DFT results

At the DFT (r2SCAN) level, the point defect I_{Te} (site 1 of 2) in mitrofanovite Pt₃Te₄ in R-3m (1 in 16) shows a unit-cell parameter a of 4.008 Å, a length of lattice vector c of 37.35 Å, a mean dopant-site bond length (CN = 3) of 2.808 Å and a per-atom volume change ΔV/V0 of 1.019 %.

According to DFT (r2SCAN), the point defect Li_{Mo} in gamma-molybdenum monocarbide (1 in 18) has a unit-cell parameter a of 2.918 Å, a length of lattice vector c of 2.801 Å, a mean dopant-site bond length (CN = 6) of 2.288 Å and a per-atom volume change ΔV/V0 of -0.146 %.